First-principles data

PdTiSe2 in #12; r2SCAN+rVV10; calculated bandgap in the monolayer limit 0.78 eV
C2H5LiO2 in #61; DFT-HSE06; calculated bandgap in the monolayer limit 5.53 eV